Calculated properties

Formula	Space group	Case	Theory	Theoretical energy gap [eV]
GePt2Si2	P6_3/mmc, #194	fixed Pt2SnSi2 cell	HSE03+SOC	0.0
Mo3NbSSe7	Pm, #6	-	rev-vdW-DF2	0.0
Bi2C4K6O16S	Fd-3, #203	-	HSE06	0.0
ordered In0.75Ga0.25As0.5Sb0.5	Amm2, #38	ε_biax = +2% in the (010) plane, all other strains zero	PBEsol	0.0
Ni4Si3Ti	Cmm2, #35	-	r2SCAN	0.0
IrCoCu2Al6	P-3m1	P-3m1 order with 33% unlike pairs	HSE06	0.0
B3Hf2Nb2	C2/m, #12	ε_biax = +2% in the (001) plane, all other strains zero	optPBE-vdW	0.0
ZnTiF6 (zinc fluorotitanate)	Fm-3m, #225	pressurized to 4 GPa	HSE06	6.7